formula; space group; case; functional; remark; surface energy γ [J/m^2]
Sn3GeO4; R3; (10-11) face; r2SCAN+rVV10; may be polar; 0.60